Simulation summary

| compound | symmetry | case | theory | remark | result |
|---|---|---|---|---|---|
| Sn₂GeSi₂ | C2/m | - | MS-B86bl | doubtful | average DOS within approximately ±0.4 eV of the Fermi level 0.145 states/eV per atom |
| Ta₆W₅Al | Immm | - | DFT-PBEsol | - | bulk modulus 245 GPa |
| Li₂SiO₃ (lithium metasilicate) | Cmc2₁ | (110) facet, thickness t = 9.3 Å | PBE0@PBE | - | calculated E_gap 6.53 eV |
| ZnIn2SnSb4 | I-42m | (100) surface, 16.0 Å film | PET-MAD-S 1.6 (machine-learned potential) | - | surface energy γ 0.74 J m-2 |